First-principles data

r2SCAN+D3(BJ) predicts that TaZrSeTe<sub>3</sub> in P3m1 (biaxially strained by +1% in the (0001) plane, cell otherwise fixed) has a calculated E<sub>gap</sub> of 0.00 eV. DFT (LDA) predicts that Mg5Y in Cmmm (+3.6% shear strain between [001] and [100]) has an average DOS within approximately ±0.2 eV of the Fermi level of 0.622 states/eV per atom, a strain energy E<sub>s</sub> of 3.360 meV atom⁻¹ and a shear stress of 1.289 GPa. DD-r2SCANH predicts that bismuth oxyselenide (Bi<sub>2</sub>O<sub>2</sub>Se) in I4/mmm (under 10 GPa) has a calculated E<sub>gap</sub> of 1.25 eV. DFT-r2SCAN gives AlGa<sub>3</sub>N<sub>3</sub>P in R3m (biaxially strained by +2% in the (0001) plane) an a-axis length of 6.798 angstrom, a cell length c of 8.157 angstrom, a ρ of 4.717 g/cm^3, a mean distance to the closest neighbouring atom of 2.016 angstrom, a minimum first-shell coordination distance d<sub>min</sub> of Ga of 2.017 angstrom and a first-shell Ga bond distance (max.) of 2.230 angstrom. DD-RSH-CAM predicts that Zn<sub>3</sub>HgS<sub>2</sub>Se<sub>2</sub> in Amm2 has a calculated minimum direct band gap of 1.991 eV. DFT-r2SCAN predicts that SrGa4S7 in C2/c (remark: doubtful) has a directionally averaged hole effective mass (harmonic mean) of 1.200 mₑ. DFT-PBEsol gives CaMgGe<sub>2</sub>P<sub>4</sub> in I-4 a CBM effective mass of 0.18 mₑ. AM05 gives La2O2Se in I4/mmm a calculated minimum direct band gap of 2.490 eV. DFT-PBEsol gives CsBrF<sub>2</sub> in Pnnm a bulk modulus B of 12 GPa. DFT-r2SCAN predicts that Hf2CrN3 in Immm (-0.75% biaxial strain in the (001) plane) has an average DOS within approximately ±0.2 eV of the Fermi level of 0.243 states/eV per atom, a near-E<sub>F</sub> spin polarization of -9.52 %, a maximum site-projected spin moment of 2.667 μB, a strain energy E<sub>s</sub> of 2.018 meV atom⁻¹ and a mean in-plane stress σ<sub>∥</sub> (positive = tensile) of -3.943 GPa. PET-OMat-S (machine-learned potential) predicts that Ni<sub>2</sub>CoMgC in P4/mmm has a formation energy per atom of -0.15 eV atom⁻¹. DFT-r2SCAN gives K2YCoO4 in Pm (remark: doubtful) a directionally averaged hole effective mass (harmonic mean) of 4.609 mₑ. mBEEF predicts that InY<sub>2</sub> in P6<sub>3</sub>/mmc (uniaxial strain ε = +1.2% along [1-100]) has an average DOS within approximately ±0.2 eV of the Fermi level of 1.296 states/eV per atom. r2SCAN+D3(BJ) predicts that In2SbP in P-4m2 has a V/N of 29.8 Å³/atom. DFT-r2SCAN predicts that CuCNSe in P6<sub>3</sub>mc (remark: doubtful) has a CBM effective mass of 0.54 mₑ. rigid-ion Morse (force field) predicts that Sn<sub>3</sub>Ca<sub>2</sub>O<sub>8</sub> in C2/m (uniaxial strain ε = -2% along [010]) has a strain energy E<sub>s</sub> of 3.412 meV atom⁻¹ and a σ (uniaxial, tension positive) of -3.942 GPa. PET-OMAD-S+D3(BJ) (machine-learned potential) predicts that PNO in Cc has a V/N of 12.3 Å³/atom. DFT-r2SCAN gives B7N4P3 in I-4m2 (at 3 GPa) a calculated minimum direct band gap of 1.036 eV. r2SCAN+SOC predicts that Sn<sub>4</sub>PtIr in P4/mmm (biaxially strained by -1.6% in the (001) plane) has a V/N of 21.6 Å³/atom. DFT-HSE06 gives ZrLi<sub>2</sub>P<sub>2</sub> in P-3m1 a softest optical mode frequency at q = 0 (negative if unstable) of 161.4 cm⁻¹. DFT-r2SCAN gives MgZnHfTiN4 in P2/m (+2.4% biaxial strain in the (001) plane) a first-shell Hf bond distance (max.) of 2.191 angstrom and a lattice strain perpendicular to the (001) planes of -1.062 %. DFT-r2SCAN gives Ir2Rh in Immm a V/N of 14.0 Å³/atom. DFT-HSE06 gives MgCdZn3Se5 in Imm2 a calculated minimum direct band gap of 2.274 eV. DFT-PBEsol gives NiAgIn4 in P4/mmm (at 1.5 GPa) (remark: without LO-TO splitting) a top zone-centre optical mode of 198 cm⁻¹. DFT-r2SCAN predicts that Fr3AtI2Br3Cl3 in Cm has a V/N of 40.4 Å³/atom. DFT (LDA) gives KRbCs<sub>2</sub>I<sub>4</sub> in Cmmm a V/N of 46.3 Å³/atom. PET-OMAD-S (machine-learned potential) predicts that KBr<sub>2</sub>Cl in R-3m has a V/N of 44.5 Å³/atom. DFT-HSE06 gives ZnCd<sub>4</sub>Te<sub>5</sub> in I-4m2 a formation energy per atom of -0.60 eV atom⁻¹. DFT (LDA) gives Sn<sub>2</sub>CdPbTe<sub>4</sub> in P2/m a formation energy per atom of -0.27 eV atom⁻¹. DFT-r2SCAN predicts that MgCu2GeSe4 in I-42m has a V/N of 22.6 Å³/atom. SevenNet-l3i5 (machine-learned potential) predicts that Zn<sub>2</sub>Sr<sub>2</sub>OSe<sub>2</sub>F<sub>2</sub> in I4/mmm has a formation energy per atom of -2.13 eV atom⁻¹. PET-OMat-S (machine-learned potential) predicts that Ru<sub>2</sub>TiMg in P4/mmm has an elastic stiffness coefficient c<sub>44</sub> of 69.67 GPa, a polycrystalline Poisson's ratio ν (Hill average) of 0.289, a polycrystalline P-wave velocity of 5.592 km/s, a transverse wave speed c<sub>T</sub> in a polycrystalline solid of 3.045 km/s and a Debye temperature derived from elastic moduli of 410.1 K.